Task: estimate the DFT-LDA result for wurtzite Al0.75Sc0.25N with La on 16.7% of the cation sites ((0001) film at -2% biaxial strain, one quasi-random Al28Sc12La8N48 cell) (remark: the same calculation in r2SCAN+rVV10 missed its lab check).
Answer: high-frequency dielectric constant perpendicular to the c axis 6.27 and ε_∞ parallel to c 6.39

Q: What does a mean-field microkinetic model on rev-vdW-DF2 (worse than guessing on published processes) give for thermal ALD of rhodium on Rh(111) with Rh(CH2CHCH2)(CO)2 as the precursor, followed by NH3 and then H2 (doses: 10 Pa for 2 s then 100 Pa for 10 s then 100 Pa for 10 s, with 5 s purges) (remark: this model missed its lab check; the model has no sink for the precursor's carbon, so any that stays limits growth; no sign that the precursor is stable; the precursor may go on decomposing, so the real window may end far lower; the film may be impure; the window has gaps)?
A: The top of the ALD temperature window over a 50 to 400 °C sweep is 250 °C.

Q: What does ωB97X-D3(BJ) give for gaseous B(NH2)3 (name: triaminoborane)?
A: The central atom–ligand distance d(B–N) is 1.431 Å and the N–B–N angle is 120 degrees.

Q: What does optB88-vdW//rev-vdW-DF2 give for CH3F(ads) → CH3(ads) + F(ads) on the Ir(211) surface (remark: not checked against measurements)?
A: The ΔE of reaction with adsorbates at infinite separation is -1.30 eV.

Q: What does ωB97M-V//ωB97X-D3(BJ) give for the electron-induced heterolysis Rh(SiH3)(CO) → Rh(CO)⁺ + SiH3⁻ in the gas phase (remark: not checked against measurements; unsure, as CCSD(T) disagrees)?
A: The thermochemical threshold at 0 K is 8.94 eV.

Task: estimate the transition-state theory on optB88-vdW//r2SCAN+rVV10 result for the reaction C-H* + RuO4 → C-(RuO4·H)* at a full inhibitor layer of butylphosphonic acid (bound by BuPO3H2 + OH* → PC4H10O3* + H2O; 0.7 per nm²) on methylated a-SiO2 representing SiOCH, with surface densities of 2.8 nm⁻² for Si-CH3 and 1.4 nm⁻² for OH (lateral cell area 1.45 nm², under 10 Pa of gas) (remark: not checked against measurements; one patch of a glass that a learned potential made; the slab may have a lower form; with estimated vibrations).
Answer: log10 of the forward rate constant from the adsorbed state (s⁻¹) at 250 °C 0.9

Task: estimate the transition-state theory on rev-vdW-DF2//r2SCAN+rVV10 result for (cyclopentadienyl)tris(dimethylamido)hafnium adsorbed on a full inhibitor layer of benzaldehyde (bound by benzaldehyde → C7H5O* + ½ H2; 2.0 per nm²), less one molecule per cell, on bare W(110) (1.48 nm² cell) (remark: not checked against measurements; with estimated vibrations).
Answer: Arrhenius parameter E_a of molecular desorption at 250 °C 2.10 eV, lg(k_des/s⁻¹), molecular desorption, T = 150 °C -1.1, lg(k_des/s⁻¹), molecular desorption, T = 250 °C 3.7 and lg(k_des/s⁻¹), molecular desorption, T = 350 °C 7.0

Task: estimate the r2SCAN-D4//ωB97X-D3(BJ) result for the gas-phase dissociative electron attachment e⁻ + AlMe3(NHMe2) → AlMe2(NHMe2)⁻ + CH3 (remark: not checked against measurements).
Answer: thermochemical threshold at 0 K 3.29 eV

Q: What does RPA@PBEsol//r2SCAN+rVV10 give for RuCp2 adsorbed on β-Si3N4(0001) with 6.0 OH and 6.0 NH per nm² (coverage 0.67 per nm², intact) (remark: not checked against measurements; the surface is metastable, as it has a lower form)?
A: The adsorption energy (negative if bound) is -0.45 eV.

Task: estimate the r2SCAN+rVV10 result for the reaction [C2H3O2]* + Ru(tmm)(CO)3 → [C2H3O2]Ru(tmm)(CO)2* + CO (Ru(tmm)(CO)3 = tricarbonyl(trimethylenemethane)ruthenium) at a full inhibitor layer of acetic acid (bound by AcOH + OH* → C2H3O2* + H2O; 5.6 per nm²) on model native oxide of Cu: Cu2O(100), bridging OH coverage 5.6 per nm² (surface cell area 1.43 nm²) (remark: an unconfirmed saddle).
Answer: reacting Ru-O distance at the transition state 2.71 Å and reacting Ru-C distance at the transition state 2.65 Å

Task: estimate the r2SCAN meta-GGA result for amorphous InGaZnO4 containing one interstitial O2 molecule (charge -2, as a peroxide ion, with O bonded to In at 2.14 Å, and O bonded to Ga at 1.93 Å, In at 2.17 Å) (remark: a learned potential made the glass).
Answer: O–O bond distance 1.500 Å, highest harmonic LVM wavenumber of the defect in a rigid host 847 1/cm and average Bader charge of those O atoms -0.69 e

Task: estimate the r2SCAN-D4//PBE0-D3(BJ) result for the gas-phase reaction Hf(NEt2)4 → HfH(NEt2)3 + EtN=CHMe (remark: not checked against measurements; the saddle lies below the separated products).
Answer: enthalpy of activation, ΔH‡, at T = 298 K for one step 157.3 kJ/mol

Task: estimate the RPBE ΔSCF on r2SCAN+rVV10 geometries result for an O atom (in OH; bonded to H, and to Ti of the surface; one of 2 alike) of reacted H2O2 (split into 2 × OH (on Ti)) on TiN(111), with a full layer of O in the places of the next N, and H on one O in three (coverage 1.08 per nm²) (remark: not checked against measurements; an idealized termination; other products may be lower).
Answer: O 1s BE shift from O bonded to H and O in H2O2 vapor, with the adsorbate-free surface's WF added -5.85 eV

Task: estimate the rev-vdW-DF2//r2SCAN+rVV10 result for HfCl4 adsorbed on a full inhibitor layer of butanal (bound by butanal → C4H7O* + ½ H2; 6.1 per nm²), less one molecule per cell, on bare (0001) face of cobalt (surface cell area 1.47 nm²) (remark: not checked against measurements; the reference layer relaxed to a lower form).
Answer: adsorption energy for molecular (undissociated) adsorption, negative if favourable -0.16 eV

Task: estimate the r2SCAN-D4//PBE0-D3(BJ) result for the gas-phase reaction Hf(MeCp)2Me(OMe) + NH3 → Hf(MeCp)Me(NH2)(OMe) + MeCpH (remark: not checked against measurements; the barrier from the reactants' complex may be much higher).
Answer: single-step enthalpy of the transition state relative to separated reactants at 298 K 111.5 kJ/mol

Q: What does r2SCAN+rVV10 give for in-plane Cl_S + V_S pair in a suspended 2H-WS2 monolayer (remark: not checked against measurements)?
A: The pairing energy for neutral defects (isolated defects minus complex) is 0.54 eV.

Task: estimate the ωB97M-V without VV10//ωB97X-D3(BJ) result for gaseous Ga(SMe)3 (name: tris(methanethiolato)gallium).
Answer: μ 0.03 D

Task: estimate the HSE06 hybrid DFT result for the V_C-Al_C associate in diamond (C) (minimum-energy configuration at every charge state).
Answer: minimum principal component of the elastic dipole tensor for q = 0 (positive = expansive) -5.6 eV, intermediate principal elastic dipole component, charge 0 (sign convention: positive = expansive) 20.2 eV and P_1 in the 0 charge state (elastic dipole principal values ordered P_1 ≥ P_2 ≥ P_3, positive for dilatation of the crystal) 28.0 eV

Q: What does r2SCAN meta-GGA give for Cu_Pt in PtSi [Pnma, orthorhombic] (remark: not checked against measurements; the crystal distorts easily, so it may depend on the cell)?
A: The formation energy above that of the most favorable Cu site, at the Pt-rich extreme where the formation energy of a native defect falls to zero is 0.86 eV, the formation energy above that of the most favorable Cu site, at the Si-rich extreme where the formation energy of a native defect falls to zero is 0.00 eV and the formation energy relative to the most stable Cu site, at the midpoint of the chemical potential range is 0.30 eV.

Task: estimate the B2GP-PLYP-D3(BJ)//ωB97X-D3(BJ) result for the gas-phase ion-pair formation e⁻ + Mo(dmae) → Mo⁻ + dmae⁺ (rearranged) + e⁻ (dmae: 2-dimethylaminoethoxo) (remark: not checked against measurements).
Answer: thermochemical threshold at 0 K 7.70 eV

Task: estimate the HSE06 (partly with r2SCAN force constants) + T-matrix and Boltzmann transport result for vanadium in an interstitial position in Si-I (charge state +2, 3 unpaired electrons, free-carrier scattering neglected, defect concentration 1 × 10²⁰ cm⁻³) (remark: the same calculation in r2SCAN missed its lab check on dopants that give free carriers; leaves out scattering by the defect's spin or reorientation).
Answer: κ_L at 200 K 154 W m⁻¹ K⁻¹, κ_L at 400 K 77.8 W m⁻¹ K⁻¹ and κ_L at 600 K 53.5 W m⁻¹ K⁻¹

Q: What does LDA on r2SCAN+rVV10 geometries give for Zr in place of Al at the 180° domain wall on (10-10) in wurtzite AlN (the zigzag inversion boundary IDB*, charge +1, one defect per 93 Å² of wall) (remark: not checked against measurements; uncorrected for its images' field, which can attract the wall)?
A: The defect binding energy at the domain wall, where positive values favor binding is 0.036 eV and the abs(E_domain 1 − E_domain 2) of the defect is 0.000 eV.

Task: estimate the PBEsol on rescaled r2SCAN geometries result for NiAl [Pm-3m].
Answer: bulk DOS at the Fermi level 0.401 states/(eV atom)

Q: What does rev-vdW-DF2//r2SCAN+rVV10 give for the reaction Ta(NtBu)(NMe2)3 → Ta(NtBu)(NMe2)2* + NMe2* (Ta(NtBu)(NMe2)3 = (tert-butylimido)tris(dimethylamido)tantalum) at a full inhibitor layer of aniline (bound by aniline → C6H6N* + ½ H2; 1.9 per nm²), less one molecule per cell, on bare (0001) face of ruthenium (surface cell area 1.57 nm²) (remark: not checked against measurements)?
A: The apparent activation energy relative to the separated reactants is -1.19 eV, the reaction barrier from the adsorbed state is 1.06 eV, the ΔE_TS, inhibited minus uninhibited surface, each at its best site is 1.72 eV and the reaction energy with the products still adsorbed, referenced to the separated reactants is -1.56 eV.

Q: What does r2SCAN meta-GGA give for the γ-line for a rigid shift of 1/2[1-10] on the (111) plane of BAs [F-43m, cubic] (glide set)?
A: The magnitude of the slip vector is 3.383 Å.

Task: estimate the PBEsol ΔSCF on r2SCAN+rVV10 geometries result for a Cl atom (bonded to Al and 2 Ru of the surface; one of 2 alike) of reacted SiMe2Cl2 (split into C2H6Si (on Ru) and 2 × Cl (on Al and Ru)) on bare RuAl(110) surface (at a coverage of 1.00/nm²) (remark: its lab check passed, but had no case like this; other products may be lower).
Answer: Cl 2p3/2 BE (vs. E_F, one-point calibration to experiment) 198.95 eV

Q: What does HISS give for the O-site Cl dopant in amorphous InGaZnO (In/Ga/Zn = 1/1/2) (O site originally coordinated by two Zn (1.94, 2.00 Å), In (2.12 Å) and Ga (2.14 Å), E_F at the CBM, referenced to ½Cl2 and ½O2) (remark: a learned potential made the glass; not checked against measurements; one site in one model)?
A: The formation energy at charge +1 is 2.37 eV.

Task: estimate the scalar-relativistic r2SCAN result for a free pair of neutral rubidium and silver atoms (lowest state found, V(r)/(Z_1Z_2e²/4πε_0r)) (remark: not checked against measurements).
Answer: screening function at r = 2.2 Å 3.53e-05, screening function at r = 2.4 Å -6.01e-05 and screening function at r = 2.6 Å -0.000121

Q: What does r2SCAN meta-GGA give for Al-substituted 3C-SiC (F-43m) at a doping level of 1.5×10²¹ atoms/cm³ (3.12% of Si lattice positions) (periodic dopants in charge state q = 0, undoped lattice parameters from r2SCAN, w/o SOC) (remark: the same calculation in HSE06 missed its lab check)?
A: The plasma effective mass of holes (undoped host, rigid bands, same carrier density) is 0.711 m_e and the bare plasma energy for the same number of holes in the rigid bands of the undoped host is 1.71 eV.

Task: estimate the harmonic transition-state theory on optB88-vdW//rev-vdW-DF2 result for WOI(ads) → WI(ads) + O(ads) on Si-terminated tetragonal WSi2(112) (remark: the same calculation in rev-vdW-DF2 missed its lab check on barriers; the surface itself rearranges; the saddle has no imaginary mode on a rigid slab; the barrier may be too low, as DFT didn't follow the whole path).
Answer: common logarithm of the rate constant of the back reaction in s⁻¹ per site, at 300 °C and unit coverages 3.3

Q: What does r2SCAN meta-GGA give for a Zn atom (bonded to 5 O; 3.71 Å from the defect) at an O vacancy (charge 0; the missing O was bonded to 2 Ga and 1 Zn; nearest metals Ga at 1.4 Å, Ga at 1.6 Å, Zn at 1.7 Å, Ga at 3.1 Å and Ga at 3.5 Å) in amorphous In-Ga-Zn oxide (In:Ga:Zn = 1:1:4) (remark: such values missed their lab check; a learned potential made the glass)?
A: The C_Q (e²qQ/h) of ⁶⁷Zn is 14.1 MHz and the η_Q is 0.10.

Task: estimate the r2SCAN meta-GGA result for an O atom (bonded to 2 In and 1 Ga at 1.93 to 2.21 Å) in amorphous multicomponent oxide with In, Ga and Zn cations in a mole ratio of 1:2:1 (defect-free quenched configuration #1) (remark: such values missed their lab check; a learned potential made the glass; the sign means little, as η is near 1).
Answer: NQCC C_Q for ¹⁷O -3.31 MHz and η_Q 0.98